| Crystal | Space group | Functional | Remark | Conduction-band effective mass [m₀] |
|---|---|---|---|---|
| Na₄BaP₂ | R3̄m | AM05 | - | 0.12 |
| BaSrMgB2O6 | Cm | r2SCAN+D3(BJ) | - | 1.18 |
| HfOsIrAl | F4̄3m | LDA | doubtful: the gap is so narrow that the bands may be inverted | 0.34 |
| Be₄SO₃ | Amm2 | r2SCAN+rVV10 | - | 0.50 |
| MgLi2SnSe3Te | Cm | r²SCAN | - | 0.27 |
| CsPdO₆Cl | P312 | PBEsol | doubtful: two programs disagree under PBEsol | 1.96 |
| CsRb2MnO4 | I-4 | r2SCAN+rVV10 | - | 1.34 |
| lutetium pyrosilicate (Lu₂Si₂O₇) | Fd3̄m | r2SCAN+rVV10 | - | 1.21 |
| Hg₂SnSiAs₄ | I4̄ | HISS | - | 0.03 |
| YAgSe₂ | P3m1 | r²SCAN | doubtful | 0.86 |
| CaSiF6 | R-3 | PBEsol | - | 0.61 |
| In₃PAs₂ | P6₃mc | r²SCAN | - | 0.03 |
| Cs₂Mg₂CuAgSe₄ | C2/m | r²SCAN | doubtful | 0.41 |
| Bi₂P₂Te₄IBr₃ | Cm | HSE06+D3(BJ) | - | 0.33 |
| silver lanthanum molybdate (LaAgMo₂O₈) | I4̄ | MGGAC | - | 1.67 |
| CsKCdS2 | P3m1 | PBEsol | - | 0.21 |
| BaLa₂HfO₆ | R3 | PBEsol | - | 0.55 |
| Ba₅SrO₂Se₄ | C2/m | PBEsol | doubtful | 0.51 |
| NaCd₂GaO₄ | I4̄2m | HSE06 | - | 0.27 |
| Sn₂TiS₃Se₃ | P3m1 | HSE06+D3(BJ) | - | 0.70 |
| BaSrHgP₂ | Cmc2₁ | mBEEF | - | 0.24 |
| Sr₂ZnCdO₂S₂ | Cm | r2SCAN+D3(BJ) | - | 0.29 |
| Ag₂InBS₄ | I4̄ | rMS-RPBEl | - | 0.19 |
| La₂PbSnO₆ | R3̄ | r²SCAN | - | 0.94 |
| BaMnSO | P2₁/m | r2SCAN+rVV10 | - | 0.74 |
| Ga₂Al₂Te₃SSe₂ | P1 | HISS | - | 0.31 |
| AgGaSTe | I2₁2₁2₁ | r²SCAN | - | 0.13 |
| Cd2PbSe2S2 | Fmm2 | LDA | - | 0.10 |
| Ca₂MgAl₂Se₆ | P1 | PBEsol | - | 0.31 |
| CsIrS₂ | P3̄m1 | MS1 | - | 0.64 |
| BaSiSe3 | C2/m | MS-PBEl | - | 0.75 |
| AgScS2 | P3m1 | r²SCAN | - | 0.92 |